Relaxed structures from a DFT study of Al on P's site in free-standing monolayer phosphorene

They can include metastable forms and reference structures, such as a clean host or a free molecule. Learned potentials proposed many of the starting structures, and made any amorphous part.

A slab (AlP143, charge -2), relaxed in rev-vdW-DF2:
144
Lattice="19.8523 0 0 0 27.2467 0 0 0 18" pbc="T T F"
P 0.06 26.731 7.545
P 1.752 25.307 7.941
P 11.617 25.343 7.907
P 5.035 25.364 7.944
P 8.327 25.354 7.907
P 9.976 26.847 7.91
P 6.685 26.856 7.926
P 8.288 2.746 8.032
P 11.598 2.743 8.026
P 6.619 22.239 8.007
P 9.932 22.208 7.98
P 13.255 22.194 7.983
P 14.933 25.326 8.015
P 13.28 26.82 7.955
P 16.56 26.842 8.024
P 3.375 26.851 7.953
P 4.987 2.692 8.114
P 14.895 2.714 8.087
P 6.615 4.216 8.147
P 9.942 4.236 8.11
P 13.258 4.225 8.13
P 8.26 20.733 8.065
P 11.59 20.724 8.068
P 14.882 20.662 8.07
P 4.93 20.785 8.124
P 3.325 22.342 8.092
P 16.487 22.274 8.128
P 16.584 4.168 8.202
P 8.273 7.237 8.239
P 11.589 7.244 8.231
P 8.254 16.241 8.244
P 11.58 16.222 8.238
P 6.602 17.744 8.204
P 9.923 17.713 8.181
P 13.228 17.743 8.197
P 3.286 17.786 8.225
P 16.554 17.801 8.234
P 18.241 20.915 8.202
P 1.581 20.97 8.235
P 19.811 22.5 8.231
P 18.232 25.349 8.192
P 18.19 2.606 8.27
P 0.031 4.044 8.301
P 3.269 4.103 8.257
P 1.655 7.17 8.317
P 4.956 7.203 8.275
P 14.902 7.216 8.259
P 18.212 7.175 8.307
P 0.009 8.667 8.327
P 3.293 8.679 8.316
P 6.601 8.709 8.287
P 9.928 8.731 8.27
P 13.255 8.724 8.279
P 16.572 8.685 8.306
P 1.646 11.738 8.33
P 4.948 11.737 8.315
P 8.26 11.739 8.301
P 11.588 11.748 8.3
P 14.902 11.746 8.31
P 18.204 11.742 8.327
P 0 13.236 8.314
P 3.297 13.23 8.309
P 6.602 13.229 8.295
P 9.92 13.229 8.293
P 13.247 13.239 8.293
P 16.556 13.238 8.305
P 1.635 16.301 8.289
P 4.927 16.28 8.266
P 14.913 16.286 8.26
P 18.208 16.313 8.29
P 0.002 17.81 8.253
P 1.67 2.54 8.359
Al 19.839 0.061 9.848
P 9.961 0.36 10.043
P 11.609 24.548 10.019
P 8.33 24.578 10.034
P 3.45 0.265 10.125
P 6.715 0.337 10.065
P 13.21 0.343 10.081
P 8.326 1.845 10.103
P 11.59 1.847 10.101
P 6.672 23.113 10.09
P 9.954 23.08 10.06
P 13.26 23.079 10.071
P 14.936 24.516 10.135
P 5.072 24.639 10.085
P 16.465 0.335 10.152
P 5.055 1.784 10.171
P 14.837 1.829 10.161
P 8.276 20.063 10.225
P 11.577 20.056 10.23
P 14.865 20.111 10.246
P 16.574 23.065 10.173
P 3.384 23.221 10.171
P 1.758 24.766 10.163
P 18.152 1.721 10.325
P 6.642 4.895 10.304
P 9.939 4.907 10.272
P 13.231 4.902 10.291
P 16.531 4.869 10.346
P 8.287 6.398 10.338
P 11.587 6.403 10.33
P 3.288 18.642 10.329
P 6.61 18.587 10.3
P 9.923 18.567 10.274
P 13.236 18.571 10.293
P 16.553 18.653 10.333
P 4.97 20.101 10.276
P 18.201 20.163 10.34
P 1.748 1.606 10.42
P 0.005 4.841 10.411
P 3.336 4.86 10.382
P 1.663 6.34 10.425
P 18.203 6.346 10.415
P 4.976 6.374 10.379
P 14.892 6.384 10.362
P 3.307 9.457 10.443
P 6.615 9.46 10.421
P 9.929 9.471 10.407
P 13.24 9.468 10.415
P 16.548 9.458 10.435
P 4.959 10.953 10.44
P 8.267 10.959 10.424
P 11.586 10.965 10.422
P 14.898 10.959 10.433
P 3.296 14.04 10.426
P 6.603 14.034 10.41
P 9.916 14.017 10.411
P 13.243 14.039 10.409
P 16.548 14.049 10.421
P 19.848 14.046 10.432
P 1.649 15.541 10.426
P 4.95 15.532 10.405
P 8.264 15.519 10.388
P 11.571 15.516 10.383
P 14.893 15.542 10.4
P 18.199 15.546 10.425
P 19.848 18.655 10.362
P 1.649 20.152 10.362
P 0.023 23.416 10.362
P 18.577 25.248 10.408
P 0.001 9.454 10.45
P 1.653 10.951 10.455
P 18.202 10.952 10.452
